Simulation summary

DFT-r2SCAN gives Sr$_2$Au$_5$Al$_3$ (Ibam) an interband part of Im ε(ω) at a photon energy of 0.5 eV of 130, an interband part of Im ε(ω) at a photon energy of 0.75 eV of 71, an interband part of Im ε(ω) at a photon energy of 1 eV of 41, an interband part of Im ε(ω) at a photon energy of 1.25 eV of 27, an interband part of Im ε(ω) at a photon energy of 1.5 eV of 23 and an interband part of Im ε(ω) at a photon energy of 2 eV of 14.